Computed values

1. HfNb8B12 (space group Immm): r²SCAN average interband dielectric loss factor ε″ over the 800–2500 nm band 38
2. YCoGa4 (space group Cmcm): r²SCAN average interband dielectric loss factor ε″ over the 800–2500 nm band 41
3. La2RhIr (space group Amm2): r²SCAN average interband dielectric loss factor ε″ over the 800–2500 nm band 40
4. tetragonal Sr<sub>2</sub>CoZnN (space group P4/mmm): r²SCAN average interband dielectric loss factor ε″ over the 800–2500 nm band 25
5. trigonal La<sub>3</sub>P<sub>2</sub> (space group P-3m1): r2SCAN+rVV10 average interband dielectric loss factor ε″ over the 800–2500 nm band 21
6. trigonal Li<sub>13</sub>Sn<sub>5</sub> (space group P-3m1): r²SCAN average interband dielectric loss factor ε″ over the 800–2500 nm band 13
7. monoclinic La<sub>2</sub>Pd<sub>6</sub>Cu (space group C2/m): r²SCAN average interband dielectric loss factor ε″ over the 800–2500 nm band 29
8. tetragonal SrPtGe<sub>3</sub> (space group I4mm): r²SCAN average interband dielectric loss factor ε″ over the 800–2500 nm band 32
9. rhombohedral VW<sub>2</sub>Mo<sub>2</sub> (space group R-3m): r²SCAN average interband dielectric loss factor ε″ over the 800–2500 nm band 31
10. tetragonal Ba<sub>2</sub>AgZn<sub>3</sub>Ge<sub>4</sub> (space group P-4m2): r²SCAN average interband dielectric loss factor ε″ over the 800–2500 nm band 28
11. Sc2Ir5InB2 (space group P4/mbm): r²SCAN average interband dielectric loss factor ε″ over the 800–2500 nm band 24
12. hexagonal CaVB<sub>4</sub> (space group P6/mmm): r²SCAN average interband dielectric loss factor ε″ over the 800–2500 nm band 25
13. monoclinic BaAu<sub>4</sub> (space group C2/m): r²SCAN average interband dielectric loss factor ε″ over the 800–2500 nm band 28
14. orthorhombic La<sub>2</sub>IrPt (space group Amm2): r²SCAN average interband dielectric loss factor ε″ over the 800–2500 nm band 15
15. monoclinic La<sub>3</sub>Rh<sub>2</sub>Ir (space group C2/m): r²SCAN average interband dielectric loss factor ε″ over the 800–2500 nm band 23
16. tetragonal Y<sub>2</sub>Sc<sub>4</sub>Si<sub>3</sub>O<sub>2</sub> (space group I4/mmm): r²SCAN average interband dielectric loss factor ε″ over the 800–2500 nm band 17